optB88-vdW run on ZnAl2SeTe3 (space group P1, No. 1), neutral zinc vacancy, 35-atom cell, from the pure elements (remark: doubtful: it includes the strain energy of another functional's geometry) finished: energy of formation = 1.93 eV
HSE06 hybrid DFT run on WTeO6 (space group R-3, No. 148) finished: calculated electronic band gap = 3.36 eV
MACE-MPA-0 (machine-learned potential) run on palmierite-type Ba3Nb2O8, hafnium atom occupying a barium lattice site (4-fold site), 1 in 6 finished: substitutional energy = 3.30 eV
HSE06 hybrid DFT run on Mg2Cd5STe6 (space group Cm, No. 8) finished: calculated maximum bandgap in the neighbourhood of the Fermi energy = 1.820 eV, calculated highest occupied to lowest unoccupied eigenvalue gap = 1.820 eV
HSEsol run on MgSn3O4 (space group C2/m, No. 12), freestanding sheet, 1 layer finished: electron affinity (EA) = 2.50 eV
GAM run on ordered In0.5Al0.5As0.5Sb0.5 (100) surface (space group Pmmn, No. 59), 12.5 Å film finished: calculated electronic band gap = 0.00 eV
HSE06 hybrid DFT run on ordered Cd0.25Hg0.75Se0.75S0.25 (space group R3m, No. 160) finished: calculated electronic band gap = 0.37 eV
PBEsol+D3(BJ) run on Ba3AsPS8 (space group P3m1, No. 156) (remark: doubtful: the cell and its end members may not have kept one structure) finished: mixing energy relative to Ba3P2S8 and Ba3As2S8 in the P-3m1 structure = 2.901 meV atom⁻¹
r2SCAN meta-GGA run on Ti4Pd3Pt (space group Fmm2, No. 42) finished: volume = 15.5 A^3/atom
DFT (PBEsol) run on RuCo2Ni3Al6 (100) surface (space group P2/m, No. 10), 6.0 Å film finished: WF = 4.88 eV
r2SCAN meta-GGA run on CmO2 (space group Fm-3m), (311) surface, 9.7 Å film (remark: doubtful) finished: WF = 4.87 eV
DFT (PBEsol) run on Ti6AlCdP (space group P-62c, No. 190) finished: heat of formation = -0.45 eV atom⁻¹